crystal; case; theory; remark; Fermi-referenced Cu 2p3/2 XPS binding energy calibrated to a single measured peak [eV]; ΔE_B(Cu 2p3/2) relative to the substrate line [eV]
bare (111)-oriented copper surface; "surface Cu atom (bonded to 9 Cu, and to Si of the adsorbate; level with the adsorbate-free surface's top heavy atom; one of 3 alike) beside reacted SiCl2 (split into ClSi (on Cu) and Cl (on Cu)), 1.14 nm⁻² coverage"; PBEsol ΔSCF on r²SCAN+rVV10 geometries; "its lab check passed, but had no case like this; other products may be lower"; 933.09; 0.28